In the lab, MgTe (phase not stated) shows a cohesive energy of 132 kcal/mol, or 2.86 eV per atom (four-coordinate structure). In the lab, MgTe (wurtzite, P63mc) shows a density of 3.85 g/cm³. According to r²SCAN+rVV10, MgTe [R3m, #160] has a density of 4.38 g/cm³, an energy relative to competing phases of 141 meV per atom and a cohesion energy of 3.05 eV/atom.
According to r²SCAN+rVV10, γ-CsPbI3 [Pnma, #62] has a density of 5.12 g/cm³, an energy relative to competing phases of 26 meV per atom and a cohesion energy of 2.82 eV/atom.